{"compound": "Pt(MeCp)Me3 adsorbed on bare Pd (111)", "system": "coverage 0.95 per nm², intact", "method": "r2SCAN+rVV10", "shortest interfacial C-Pd bond, adsorbate C to substrate Pd [Å]": 2.23, "largest Δr(Pt–C) upon adsorption [Å]": 0.134, "largest-magnitude change in C-C bond length on adsorption (signed) [Å]": 0.046, "largest Δr(C–H) upon adsorption [Å]": 0.019}